Simulation summary

According to DFT-r2SCAN, S-site Br (Br_{S}) (next to 1 Ta and 2 W) in a sheet of tantalum tungsten molybdenum sulfide TaWMoS6 (1 in 30) (remark: doubtful) has a work function φ of 5.86 eV.
According to DFT-r2SCAN, S-site P (P_{S}) in cobalt sulfide Co3S4 (Fd-3m, cubic) (6.25% P) has a unit-cell edge length a of 9.250 Å, a mean dopant–neighbour distance over the 4 closest atoms of 2.213 Å and a volumetric strain based on volume per atom of -0.090 %.
At the DFT-r2SCAN level, the neutral Ga vacancy (V_{Ga}) (site 3 of 4) in gallium aluminum arsenide Ga4Al3As7 (R3m, rhombohedral) (56-atom cell) shows a theoretical width of the largest electronic gap close to EF of 0.867 eV and a theoretical gap between the highest occupied and lowest unoccupied levels of 0.000 eV.
At the DFT-HSE06 level, MoSTe (P63mc, hexagonal) shows a theoretical smallest valence-to-conduction band gap at the same k-point of 1.846 eV.
According to PET-MAD-S 1.6 (machine-learned potential), the yttrium chloride Y2Cl3 (C2/m, monoclinic) has a formation energy of -2.18 eV atom⁻¹.
According to PBE+D2, the magnesium cadmium selenide MgCdSe2 (P3m1, trigonal) has a theoretical band-gap energy of 1.28 eV.
At the PBE+D3(BJ) level, a sheet of yttrium chloride YCl (R-3m, rhombohedral) (1 layer) shows a cleavage energy of 0.24 J m-2.
According to DFT-PBE, a (0001) film of vanadium silicide VSi2 (about 11 Å thick, with Mo for the outermost V) (remark: doubtful) has a density of states N(E) averaged over approximately EF ± 0.2 eV of 0.573 states/eV per atom.
According to DFT-PBE, the neutral Ti vacancy (V_{Ti}) (site 1 of 2) in Ti2SiGe (Pmmm, orthorhombic) (32-atom cell) has a density of states N(E) averaged over approximately EF ± 0.4 eV of 0.696 states/eV per atom.
At the DFT-PBE level, the (100) surface of TaMn (Cmmm) (11.1 Å film) shows a work function φ of 3.62 eV.
At the PET-OMAD-S (machine-learned potential) level, a neutral Te-on-Nb antisite (next to 3 Se and 3 Te) in Nb2W2Se5Te3 (P3m1) (36-atom cell, from the pure elements) (remark: doubtful: it includes the strain energy of another functional's geometry) shows a ΔEf of 3.43 eV.
According to rSCAN, intermetallic Zr6CoAl2 (P-62m, hexagonal) has a density of states N(E) averaged over approximately EF ± 0.4 eV of 0.966 states/eV per atom.
According to DFT-PBEsol, the (10-11) facet of calcium aluminum germanide CaAl2Ge2 (P-3m1, trigonal) (13.0 Å film) (remark: doubtful: it includes the strain energy of another functional's geometry) has a surface energy per unit area of 0.98 J m-2.
According to DFT (LDA), the (110) surface of CaCl2 (Fm-3m) (9.4 Å film) has an electron affinity (EA) of 2.04 eV.
According to DFT-PBE, the neutral Cu vacancy (V_{Cu}) in copper gallium sulfide CuGaS2 (P3m1, trigonal) (under -4.5% of biaxial strain in the (0001) plane, 36-atom cell) (remark: doubtful: the average over energy may be far from the value at the Fermi level itself, and can even change the other way) has a density of states N(E) averaged over approximately EF ± 0.4 eV of 0.143 states/eV per atom.
According to DFT-r2SCAN, the (001) surface of ThB12 (Fm-3m) (3.8 Å film) has a work function φ of 4.98 eV.